Calculated properties

MACE-MPA-0+D3(BJ) (machine-learned potential) predicts that HfS (hafnium monosulfide) (space group I41md) (-1% (001) biaxial strain) has a min. optical phonon freq. at Γ (imag. as negative) of 98.79 cm-1.
DFT-r2SCAN gives InNbO4 (space group P21212) a min. optical phonon freq. at Γ (imag. as negative) of 51.15 cm-1.
PET-OMat-S (machine-learned potential) predicts that CaAgYZn (space group P4mm) has a min. optical phonon freq. at Γ (imag. as negative) of 91.57 cm-1.
PET-MAD-S 1.6 (machine-learned potential) predicts that SbGa2NAs2 (space group Imm2) (remark: doubtful: it relaxed to a cell whose proportions differ from the given one's by over 8%) has a min. optical phonon freq. at Γ (imag. as negative) of 58.75 cm-1.
DFT-PBEsol predicts that Cd2SeTe (space group Pmm2) has a min. optical phonon freq. at Γ (imag. as negative) of 26.27 cm-1, an average κL at room temperature of 3.607 W m⁻¹ K⁻¹ and an orientation-averaged phonon thermal conductivity at room temperature for isotopically pure material of 3.649 W m⁻¹ K⁻¹.
DFT-PBEsol predicts that YCuS2 (space group P3m1) has a min. optical phonon freq. at Γ (imag. as negative) of 95.66 cm-1.
DFT-PBEsol gives Cu2ZnSnS4 (CZTS) (space group I-42m) a min. optical phonon freq. at Γ (imag. as negative) of 73.22 cm-1.
DFT-r2SCAN predicts that Ni2B (dinickel boride) (space group I4/mcm) has a min. optical phonon freq. at Γ (imag. as negative) of 159.8 cm-1.
DFT-r2SCAN predicts that Cu2NiSiO4 (space group P2/m) (-1.6% uniaxial deformation along [001]) has a min. optical phonon freq. at Γ (imag. as negative) of 88.40 cm-1.
DFT-r2SCAN gives NaH3N3C3O3Cl (space group R3m) a min. optical phonon freq. at Γ (imag. as negative) of 53.76 cm-1, an ε∞ (isotropic average) of 2.289, a long-wavelength refractive index n∞ averaged over polarisation directions of 1.513 and an extraordinary minus ordinary refractive index of -0.229.
DFT-r2SCAN gives Cs2SrCdBi2 (space group P-4m2) a min. optical phonon freq. at Γ (imag. as negative) of 37.40 cm-1.
DFT-HSE06 gives YRuIrGa2 (space group I-4m2) a min. optical phonon freq. at Γ (imag. as negative) of 63.66 cm-1.
DFT-r2SCAN predicts that Zr2Co2FeNi (space group C2/m) (on the lattice of Zr2Co2NiPd) has a min. optical phonon freq. at Γ (imag. as negative) of 90.30 cm-1.
DFT-PBEsol gives CaCP2 (space group R-3m) a min. optical phonon freq. at Γ (imag. as negative) of 133.9 cm-1.
DFT-r2SCAN gives HgZnSeS (space group Cc) (+2.4% uniaxial strain along [010], other dimensions held) a min. optical phonon freq. at Γ (imag. as negative) of 33.01 cm-1.
MACE-MPA-0 (machine-learned potential) gives CsRbH2S2 (space group Pm) a min. optical phonon freq. at Γ (imag. as negative) of 36.62 cm-1.